GGA-PBEsol predicts that NaNCO (R3m) (remark: without LO-TO splitting) has a highest Γ-point phonon frequency of 2268 cm^-1. HSE06 hybrid DFT predicts that TiPtAl (P63/mmc) (+2.4% uniaxial strain along [11-20]) has a min. optical phonon freq. at Γ (imag. as negative) of 83.42 cm^-1.